Formula & Case & Method & Remark & Result \\
\hline
bare molybdenum(110) & reaction Hf(MeCp)2Me2 → HfC12H13* + H* + CH3* + CH3* (in which further bonds part too; Hf(MeCp)2Me2 = dimethylbis(methylcyclopentadienyl)hafnium), lateral cell area: 1.12 nm² & r²SCAN+rVV10 & crowded by its periodic images; other bonds change too & C–H separation at the saddle point for the bond that breaks 1.47 angstrom; lower bound on ν_imag of the transition state 1011 cm⁻¹; zero-point energy difference between the transition state and the separated reactants -0.39 eV \\
bare TiN(100) & reaction Hf(MeCp)2Me2 → C14H19Hf* + H* (by C-H scission, on the surface's metal atoms; Hf(MeCp)2Me2 = dimethylbis(methylcyclopentadienyl)hafnium), 1.78 nm² cell & r²SCAN+rVV10 & - & C–H separation at the saddle point for the bond that breaks 1.47 angstrom; lower bound on ν_imag of the transition state 1125 cm⁻¹; zero-point energy difference between the transition state and the separated reactants -0.19 eV \\
bare TiSi2(001) in the C54 phase & reaction Hf(MeCp)2Me2 → C14H19Hf* + H* (by C-H scission; Hf(MeCp)2Me2 = dimethylbis(methylcyclopentadienyl)hafnium), lateral cell area: 1.57 nm² & r²SCAN+rVV10 & the slab has a lower form & C–H separation at the saddle point for the bond that breaks 1.52 angstrom; lower bound on ν_imag of the transition state 739 cm⁻¹; zero-point energy difference between the transition state and the separated reactants -0.16 eV \\
pristine (100) surface of TiC & reaction Ru(EtCp)2 → C14H17Ru* + H* (by C-H scission; Ru(EtCp)2 = bis(ethylcyclopentadienyl)ruthenium), lateral cell area: 1.21 nm² & r²SCAN+rVV10 & crowded by its periodic images & C–H separation at the saddle point for the bond that breaks 1.54 angstrom; lower bound on ν_imag of the transition state 1068 cm⁻¹ \\
bare copper(100) & reaction Ru(tmm)(CO)3 → C7H5O3Ru* + H* (by C-H scission; Ru(tmm)(CO)3 = tricarbonyl(trimethylenemethane)ruthenium), lateral cell area: 1.01 nm² & r²SCAN+rVV10 & - & C–H separation at the saddle point for the bond that breaks 1.81 angstrom; lower bound on ν_imag of the transition state 805 cm⁻¹ \\
pristine (110) surface of NiAl & reaction Hf(OtBu)4 → C16H35HfO4* + H* (by C-H scission; Hf(OtBu)4 = tetrakis(tert-butoxo)hafnium), lateral cell area: 0.92 nm² & r²SCAN+rVV10 & crowded by its periodic images & C–H separation at the saddle point for the bond that breaks 1.57 angstrom; lower bound on ν_imag of the transition state 961 cm⁻¹; zero-point energy difference between the transition state and the separated reactants -0.04 eV \\
bare ruthenium(0001) & reaction Cu(dmap)2 → C10H23CuN2O2* + H* (by C-H scission; Cu(dmap)2 = bis(1-dimethylamino-2-propoxo)copper), lateral cell area: 1.57 nm² & r²SCAN+rVV10 & other bonds change too & C–H separation at the saddle point for the bond that breaks 1.47 angstrom; lower bound on ν_imag of the transition state 975 cm⁻¹; zero-point energy difference between the transition state and the separated reactants -0.20 eV \\
bare platinum(111) & reaction Ru(EtCp)(NC4H4) → C11H12NRu* + H* (by C-H scission; Ru(EtCp)(NC4H4) = (ethylcyclopentadienyl)(pyrrolyl)ruthenium), lateral cell area: 1.07 nm² & r²SCAN+rVV10 & its electronic state is in doubt & C–H separation at the saddle point for the bond that breaks 1.56 angstrom; lower bound on ν_imag of the transition state 829 cm⁻¹; zero-point energy difference between the transition state and the separated reactants -0.19 eV \\
bare NiSi(010), in the setting Pnma, whose b is the shortest axis & reaction Hf(NEtMe)4 → C12H31HfN4* + H* (by C-H scission; Hf(NEtMe)4 = tetrakis(ethylmethylamido)hafnium), 2.26 nm² cell & r²SCAN+rVV10 & the slab has a lower form & C–H separation at the saddle point for the bond that breaks 1.63 angstrom; lower bound on ν_imag of the transition state 906 cm⁻¹ \\
bare cubic TaN(100), distorted & reaction HfCp(NMe2)3 → C11H22HfN3* + H* (by C-H scission, on the surface's metal atoms; HfCp(NMe2)3 = (cyclopentadienyl)tris(dimethylamido)hafnium), lateral cell area: 1.54 nm² & r²SCAN+rVV10 & a structure isn't fully relaxed; the ideal slab's distortion is peculiar to this cell & C–H separation at the saddle point for the bond that breaks 1.61 angstrom; lower bound on ν_imag of the transition state 1045 cm⁻¹ \\
Co(0001), with a full layer of H in fcc hollows & reaction Ru(EtCp)2 → C14H17Ru* + H* (by C-H scission; Ru(EtCp)2 = bis(ethylcyclopentadienyl)ruthenium), 0.84 nm² cell & r²SCAN+rVV10 & crowded by its periodic images & C–H separation at the saddle point for the bond that breaks 1.86 angstrom; lower bound on ν_imag of the transition state 649 cm⁻¹; zero-point energy difference between the transition state and the separated reactants -0.17 eV \\
bare W(110) & reaction Y(MeCp)3 → C18H20Y* + H* (by C-H scission; Y(MeCp)3 = tris(methylcyclopentadienyl)yttrium), 1.13 nm² cell & r²SCAN+rVV10 & crowded by its periodic images & C–H separation at the saddle point for the bond that breaks 1.45 angstrom; lower bound on ν_imag of the transition state 878 cm⁻¹; zero-point energy difference between the transition state and the separated reactants -0.30 eV \\
bare rhodium(111) & reaction Ru(tmm)(CO)3 → C7H5O3Ru* + H* (by C-H scission; Ru(tmm)(CO)3 = tricarbonyl(trimethylenemethane)ruthenium), lateral cell area: 0.99 nm² & r²SCAN+rVV10 & other bonds change too; r2SCAN+rVV10's magnetism here may be an artefact & C–H separation at the saddle point for the bond that breaks 1.59 angstrom; lower bound on ν_imag of the transition state 786 cm⁻¹; zero-point energy difference between the transition state and the separated reactants -0.21 eV \\